Computed values

crystal  space group  case  method  remark  energy of substitution [eV]
rhombohedral HfSn<sub>3</sub>S<sub>8</sub>  R-3m  Sb substitutional on Sn (Sb<sub>Sn</sub>), 1 in 6  DFT (PBE)  -  0.7
trigonal TaMoSSe<sub>3</sub>  P3m1  As substitutional on S (As<sub>S</sub>), 1 in 4  rev-vdW-DF2  -  1.7
orthorhombic Sc<sub>2</sub>InN<sub>3</sub>  Immm  S substitutional on N (S<sub>N</sub>) (site 1 of 2), under +2.4% of biaxial strain in the (001) plane ({110} on the underlying cubic axes), 1 in 15  MACE-MPA-0 (machine-learned potential)  -  0.7
rhombohedral BiRuO<sub>3</sub>  R3c  Sn substitutional on Bi (Sn<sub>Bi</sub>), 1 in 6  MACE-MPA-0 (machine-learned potential)  -  0.0
tetragonal Zn<sub>4</sub>ZrSb<sub>2</sub>As<sub>2</sub>  P4/mmm  Bi substitutional on Zr (Bi<sub>Zr</sub>), 1 in 4  DFT (PBE)  doubtful: it includes the strain energy of another functional's geometry  2.4
monoclinic GeSi<sub>2</sub>O<sub>6</sub>  C2  Ga substitutional on Si (Ga<sub>Si</sub>), 1 in 8  DFT (PBEsol)  -  5.8
monoclinic CdHg<sub>4</sub>Te<sub>5</sub>  Cm  Sb substitutional on Te (Sb<sub>Te</sub>) (site 4 of 5), 1 in 15  DFT (PBEsol)  -  0.8
2H-MoS2  P63/mmc  Fe substituting for Mo, under +0.75% of biaxial strain in the (0001) plane, 1 in 8  DFT (PBE)  doubtful: it includes the strain energy of another functional's geometry  2.9
trigonal NbMo<sub>2</sub>CN<sub>2</sub>  P3m1  P substitutional on C (P<sub>C</sub>), 1 in 4  DFT (PBE)  -  1.0
tetragonal Ga<sub>2</sub>AlN<sub>3</sub>  I-4m2  Sn substitutional on Al (Sn<sub>Al</sub>), 1 in 5  DFT (PBEsol)  -  4.7
monoclinic NiCuAl<sub>2</sub>  P2/m  Zn substitutional on Al (Zn<sub>Al</sub>) (next to 6 Al, 2 Cu and 4 Ni), 1 in 16  DFT (PBEsol)  -  0.3
trigonal Cu<sub>2</sub>GaAlO<sub>4</sub>  P-3m1  Cd substitutional on Ga (Cd<sub>Ga</sub>), 1 in 4  MACE-MPA-0 (machine-learned potential)  -  3.6
tetragonal In<sub>2</sub>AlP<sub>2</sub>Sb  I-4m2  Pb substitutional on In (Pb<sub>In</sub>), 1 in 10  DFT (PBE)  doubtful  1.1
trigonal TaWMo<sub>3</sub>P<sub>5</sub>  P3m1  As substitutional on P (As<sub>P</sub>) (site 4 of 5), 1 in 20  DFT-LDA  -  1.0
orthorhombic Hf<sub>4</sub>Al<sub>3</sub>  Cmmm  Ga substitutional on Al (Ga<sub>Al</sub>), 1 in 12  MACE-MPA-0 (machine-learned potential)  -  -0.1
hexagonal Rh<sub>3</sub>Al  P6<sub>3</sub>/mmc  Cd substitutional on Al (Cd<sub>Al</sub>), 1 in 6  r2SCAN meta-GGA  doubtful  2.4
AlGa3Sb4  P-43m  Sn substituting for Al, 1 in 4  PET-OMAD-S (machine-learned potential)  -  0.3
SnPtSe4  P-3m1  Cr substituting for Pt, 1 in 4  r2SCAN+rVV10  doubtful: it includes the strain energy of another functional's geometry  -0.4
GeSb2STe3  R3m  Bi substituting for Sb (next to 6 Te), 1 in 8  SevenNet-0 (machine-learned potential)  doubtful: it includes the strain energy of another functional's geometry  -0.2
trigonal MgCdPI  P3m1  S substitutional on P (S<sub>P</sub>), under -1% of biaxial strain in the (0001) plane (on the ordered crystal's own axes), 1 in 9  DFT (PBE)  doubtful  -0.3
triclinic Ga<sub>4</sub>Al<sub>3</sub>As<sub>7</sub>  P1  Se substitutional on As (Se<sub>As</sub>) (site 6 of 7), 1 in 14  PET-OMat-S (machine-learned potential)  -  -0.2
monoclinic Ga<sub>2</sub>Al<sub>2</sub>As<sub>3</sub>P  Pm  Si substitutional on Ga (Si<sub>Ga</sub>) (next to 2 As and 2 P), 1 in 8  DFT (PBE)  doubtful: it includes the strain energy of another functional's geometry  1.5
In3P2As  P-3m1  C substituting for P, 1 in 8  DFT-LDA  doubtful: it includes the strain energy of another functional's geometry  3.7
orthorhombic W<sub>3</sub>MoS<sub>4</sub>Se<sub>4</sub>  Pmm2  Te substitutional on Se (Te<sub>Se</sub>) (site 1 of 2), 1 in 8  DFT-LDA  doubtful: it includes the strain energy of another functional's geometry  0.9
rhombohedral Mg<sub>3</sub>Ni<sub>3</sub>As<sub>4</sub>  R3m  Li substitutional on Mg (Li<sub>Mg</sub>), 1 in 9  r2SCAN meta-GGA  doubtful: it includes the strain energy of another functional's geometry  -0.2
hexagonal Y<sub>4</sub>As<sub>2</sub>S<sub>3</sub>  P-6m2  La substitutional on Y (La<sub>Y</sub>) (10-fold site), 1 in 12  r2SCAN meta-GGA  doubtful: it includes the strain energy of another functional's geometry  -0.1
tetragonal Re<sub>3</sub>MoO<sub>12</sub>  P4/mmm  F substitutional on O (F<sub>O</sub>) (site 4 of 4), 1 in 24  WC  doubtful: it includes the strain energy of another functional's geometry  -0.9
HfSn3Se8  P2/m  S substituting for Se (site 3 of 4), 1 in 16  PET-MAD-S 1.6 (machine-learned potential)  doubtful: it includes the strain energy of another functional's geometry  -0.1
tetragonal Zr<sub>2</sub>As<sub>3</sub>Se  P4mm  S substitutional on Se (S<sub>Se</sub>), 1 in 4  DFT (PBE)  doubtful: it includes the strain energy of another functional's geometry  -0.2
monoclinic TiSi<sub>2</sub>O<sub>6</sub>  C2  F substitutional on O (F<sub>O</sub>) (site 3 of 3), 1 in 24  DFT-LDA  doubtful: it includes the strain energy of another functional's geometry  1.9
triclinic Pb<sub>2</sub>SeTe  P-1  Sb substitutional on Se (Sb<sub>Se</sub>), 1 in 8  r2SCAN+rVV10  doubtful: it includes the strain energy of another functional's geometry  1.9
MoRe3S4Te4  R3m  Sb substituting for Mo, 1 in 4  SevenNet-0 (machine-learned potential)  -  2.5